Calculations on CuSnSb2 [I-42d] (at 4.5 GPa) with N12-SX yield a calculated band gap of 0.00 eV.
With DFT (PBEsol), we obtain for RbUF6 [R-3] a calculated band gap of 0.82 eV.
With v2-sregTM, we obtain for ZnPt₃La₄ [Pmm2] a calculated band gap of 0.00 eV.
Calculations on Au₄Cr [I4/m] (ferromagnetic alignment) with HSE06 hybrid DFT yield a calculated band gap of 0.00 eV.
Calculations on Co2Mn3 [C2/m] with AM05 (remark: not the ground state) yield a calculated band gap of 0.00 eV.
Calculations on CdBa₂SeO₆ [Fm3̄m] with HSE06 hybrid DFT yield a calculated band gap of 1.77 eV.
Calculations on Ge₂S₃H₂ [R3̄] (pressurized to 6 GPa) with HSE06+D3 yield a calculated band gap of 2.92 eV.
With HSE06 hybrid DFT, we obtain for Y₃O₄Br [P4/mmm] a calculated band gap of 3.04 eV.
With HSE06 hybrid DFT, we obtain for Ca₄SrBaP₄ [C2/m] a calculated band gap of 2.26 eV.
Experiment gives unstrained NiTi (austenite, Pm-3m) a band gap of 0 eV (metallic, no gap). Calculations on NiTi [P31m] (+2% uniaxial strain along [0001], other dimensions held) with r2SCAN meta-GGA yield a calculated band gap of 0.00 eV.
With HSE06 hybrid DFT, we obtain for tI16-B₂CO a calculated band gap of 4.26 eV.
Calculations on LaYSbBi [R3m] (+1% uniaxial strain along [11-20]) with HISS+SOC yield a calculated band gap of 0.00 eV.